First-principles data

mBEEF gives the (110) surface plane of monoclinic F₈MgY₂ in C2/m (11.0 Å slab) (remark: doubtful: it includes the strain energy of another functional's geometry) a surface energy of 1.10 J/m2. LDA predicts that the (110) surface plane of chalcopyrite CuGaSe₂ (5.9 Å slab) (remark: doubtful: it includes the strain energy of another functional's geometry) has a surface energy of 0.60 J/m2. WC predicts that the (110) surface plane of orthorhombic K₃NbSe₂Te₂ in Fmm2 (20.2 Å slab) (remark: doubtful: it includes the strain energy of another functional's geometry) has a surface energy of 0.21 J/m2. vdW-DF2 gives the (110) surface plane of tetragonal Hf₂N₅Zr₃ in I4/mmm (9.1 Å slab) (remark: doubtful: it includes the strain energy of another functional's geometry) a surface energy of 1.32 J/m2. vdW-DF-C09 gives the (110) surface of BaMgGe in P213 (5.1 Å film) (remark: doubtful: it includes the strain energy of another functional's geometry) a surface energy of 0.76 J/m2. GGA-PBEsol predicts that the (001) surface plane of monoclinic AgBaBiS₃ in P2₁/m (8.8 Å slab) has a surface energy of 0.38 J/m2. TM predicts that the (010) surface plane of monoclinic Si₄Ti₃Zr₂ in P2₁/c (6.8 Å slab) (remark: doubtful: it includes the strain energy of another functional's geometry) has a surface energy of 2.77 J/m2. PET-OMAD-S (machine-learned potential) gives the (100) surface of Sr3Mg2Zn7 in C2/m (9.3 Å film) a surface energy of 0.63 J/m2. SevenNet-l3i5 (machine-learned potential) gives the (001) surface of YZr2N3 in I4/mmm (20.9 Å film) a surface energy of 1.27 J/m2. SevenNet-l3i5 (machine-learned potential) gives the (110) surface plane of orthorhombic InNi₂Zr₂ in Cmmm (7.5 Å slab) a surface energy of 1.46 J/m2. SOGGA predicts that the (010) surface plane of orthorhombic Rh₅RuY₆ in Cmmm (7.2 Å slab) (remark: doubtful: it includes the strain energy of another functional's geometry) has a surface energy of 1.60 J/m2. EAM (force field) predicts that the (110) surface plane of tetragonal AuCuPt₄ in P4/mmm (3.9 Å slab) has a surface energy of 2.15 J/m2. r²SCAN predicts that the (110) surface plane of tetragonal HfN₂Zn in I4̄2d (8.3 Å slab) has a surface energy of 1.84 J/m2. r²SCAN gives the (112̄0) surface plane of rhombohedral CrN₄Ti₂Zr in R3m (6.1 Å slab) a surface energy of 2.59 J/m2. N12 gives the (110) surface plane of tetragonal CHf₅N₄ in I4/mmm (9.0 Å slab) (remark: doubtful: it includes the strain energy of another functional's geometry) a surface energy of 1.69 J/m2. HSE gives the (110) surface plane of tetragonal Sc₄Y in I4/mmm (7.0 Å slab) (remark: doubtful: it includes the strain energy of another functional's geometry) a surface energy of 1.10 J/m2. GGA-PBEsol predicts that the (0001) surface plane of rhombohedral Ag₇Cu₂ in R3̄ (13.6 Å slab) has a surface energy of 0.97 J/m2. MACE-MPA-0 (machine-learned potential) predicts that the (100) surface plane of tetragonal In₂ScY₂ in P4/mbm (15.6 Å slab) has a surface energy of 1.13 J/m2. SevenNet-0 (machine-learned potential) gives the (110) surface plane of tetragonal FeMnTi₂ in P4/mmm (6.2 Å slab) a surface energy of 2.23 J/m2. SevenNet-l3i5 (machine-learned potential) gives the (010) surface plane of monoclinic C₄CrHfTi₂ in C2/m (4.6 Å slab) a surface energy of 3.16 J/m2. r²SCAN+rVV10 gives the (110) surface plane of orthorhombic PdPt₃W₂ in Pmm2 (9.0 Å slab) (remark: doubtful: it includes the strain energy of another functional's geometry) a surface energy of 2.49 J/m2. r²SCAN gives the (101) surface plane of tetragonal CaCo₄Ge₄La in P4/mmm (7.4 Å slab) a surface energy of 1.50 J/m2. PET-OMat-S (machine-learned potential) predicts that the (010) surface plane of monoclinic MoNiRu in P2₁/m (4.2 Å slab) has a surface energy of 2.31 J/m2. EAM (force field) predicts that the (112̄0) surface plane of rhombohedral CoFe₆ in R3̄ (15.7 Å slab) has a surface energy of 1.68 J/m2. r²SCAN+rVV10 predicts that the (100) surface plane of monoclinic Fe₇Ga₃ in C2/m (12.7 Å slab) (remark: doubtful: it includes the strain energy of another functional's geometry) has a surface energy of 2.17 J/m2. r²SCAN predicts that the (100) surface plane of tetragonal FrRb₂TaTe₄ in I4̄2m (8.7 Å slab) has a surface energy of 0.17 J/m2. PBEsol+D3 gives the (112̄0) surface plane of rhombohedral Al₃InP₂Sb₂ in R3m (8.4 Å slab) (remark: doubtful: it includes the strain energy of another functional's geometry) a surface energy of 0.77 J/m2. SevenNet-0 (machine-learned potential) gives the (100) surface plane of tetragonal CuGe₂IrLa in I4̄m2 (8.3 Å slab) a surface energy of 0.78 J/m2. vdW-DF-cx gives the (110) surface plane of B1 AsIn (4.0 Å slab) (remark: doubtful: it includes the strain energy of another functional's geometry) a surface energy of 0.64 J/m2. Experimentally, AsIn (F-43m) has a surface energy of 0.43 J/m² (single crystal, (110) face, indentation). EAM (force field) gives the (100) surface plane of tetragonal MoW₆ in I4/mmm (7.9 Å slab) a surface energy of 2.92 J/m2. MS0 gives the (010) surface plane of orthorhombic AgSr₂Zn in Amm2 (9.1 Å slab) (remark: doubtful: it includes the strain energy of another functional's geometry) a surface energy of 0.58 J/m2. WC gives the (112̄0) surface plane of rhombohedral Ba₂NiZn in R3m (4.3 Å slab) a surface energy of 0.81 J/m2.